[r²SCAN+rVV10] monoclinic CaSb2O4 [C2/m]: exfoliation energy = 19.7 meV/Å², exfoliation energy = 34 meV/atom, exfoliation energy from a better stacking = 20.1 meV/Å²
[HSE06] Cu2MgSnS4 [I-42m], (001) surface, ending in half a plane of Cu over 2 S, from the bulk band edges: electron affinity = 4.2 eV
[r2SCAN] hexagonal Sc5Si3 [P6_3/mcm], neutral Si monovacancy (VSi), Si-rich regime: formation energy = 3.2 eV
[r²SCAN with HSE06 band edges] LiNbO3-type MgSnO3, Nd on the Mg site (NdMg), at the defect's most favorable μ limit: formation energy with Fermi level in mid gap = 0.65 eV
[r²SCAN with HSE06 band edges] orthorhombic Sr2GeO4 [Fddd], N on the O site (NO), at the defect's most favorable μ limit: formation energy with Fermi level in mid gap = 2.64 eV
[r2SCAN] NiAuBi2 [P-3m1], (10-11) surface, ending in half a plane of Ni over Bi: surface energy = 0.7 J/m2
[r²SCAN with HSE06 band edges] monoclinic Sc4SeS5 [C2/m], F on the S site (FS), 4i site at (0.34, 0, 0.67), under the growth conditions most favorable for the defect (remark: Its formation energy is below zero at every Fermi level, so either the crystal takes up this defect in bulk, or a competing phase that would limit it isn't listed): formation energy with Fermi level in mid gap = -0.84 eV
[r²SCAN with HSE06 band edges] SrZnAsF [P4/nmm], Al on Zn's site, in the growth that favours it most (remark: further charges may be stable): formation energy with Fermi level at valence band top (charge +1) = -0.68 eV, formation energy with Fermi level at valence band top (charge 0) = 0.81 eV
[r2SCAN] TiO2 [I41/amd], Mo migration by the interstitial mechanism, anatase, charge +6: migration barrier (in all three dimensions) = 2.51 eV
[r2SCAN] Li3NbO4 [I-43m], neutral O vacancy, site 8c at 0.11 0.11 0.11, O-rich: formation energy = 6.0 eV
[r²SCAN+rVV10] monoclinic HgIn2Te2 [P2_1/m], (001) slab, Te termination above In: tensile surface stress averaged over directions = 0.4 N/m
[r²SCAN+rVV10] triclinic C26H24MnN6O2S2 [P-1], (001) slab, a half layer of Mn termination above H, CN, N, C, C2H and HN, from the bulk band edges: electron affinity = 3.4 eV